Simulation summary

gaseous Ru(CO)4(PH3)⁻, doublet, anion of: tetracarbonyl(phosphine)ruthenium by ωB97X-D3(BJ) (remark: the ion is at best metastable) => largest C–Ru–P bond angle 120 degrees